With GGA-PBEsol, we obtain for the band of the torsion of OH bonded to Si (one mode per cell) at the reacting site after the step O-H* + HfCp2Cl2 → O-Hf(C5H5)2Cl* + HCl on (101) surface of α-cristobalite SiO2 with 4.9 Q³ silanols/nm² (lateral cell size 1.6 nm²) (remark: not checked against measurements; the product may have lower forms; less sure, as it couples to atoms that were held; rough, from few k-points) a sum of the two in-plane components of the infrared intensity per cell of 94 km/mol.
Calculations on gaseous V(OH)(OEt)3 (name: triethoxo(hydroxo)vanadium) with binary-encounter-Bethe (BEB) theory on G0W0 levels//ωB97X-D3(BJ) (remark: not checked against measurements) yield a total electron-impact ionization cross section Q_ion(10 eV) of 0.0751 Å², a total electron-impact ionization cross section Q_ion(12 eV) of 0.734 Å², a total electron-impact ionization cross section Q_ion(15 eV) of 3.23 Å², a total electron-impact ionization cross section Q_ion(20 eV) of 9.26 Å², a total electron-impact ionization cross section Q_ion(30 eV) of 18.4 Å² and a total electron-impact ionization cross section Q_ion(50 eV) of 26.5 Å².